r2SCAN+U gives Sr6Y3Cu8FeO22 [P2/m, no. 10] (remark: the magnetic order is undecided) a magnetic moment per atom of 0.1 μB/atom.